formula & symmetry & system & theory & remark & E − E(Pmm2 ordering) [meV atom⁻¹] \\
\hline
MoSi3C4 & Fmm2 & Aem2 order & vdW-DF2 & doubtful: it includes the strain energy of another functional's geometry & 52.36 \\
ordered TiS0.5Se1.5 & P2/m & - & r2SCAN+rVV10 & doubtful: it includes the strain energy of another functional's geometry & -5.969 \\
MgZnHg2SeTe3 & Amm2 & - & SCAN0 & doubtful: it includes the strain energy of another functional's geometry & -0.999 \\
AlGaSSe2 & P43 & - & optB88-vdW & doubtful: it includes the strain energy of another functional's geometry & 1.754 \\
BeZnSeTe & P2221 & - & HSE06 hybrid DFT & - & -1.200 \\